DFT results

r²SCAN+rVV10 predicts that AgYBaTe2Se (Cmcm) has a rms displacement at 298 K (Se, a) of 0.097 Å, a rms displacement at 298 K (Se, b) of 0.108 Å and a rms displacement at 298 K (Se, c) of 0.095 Å.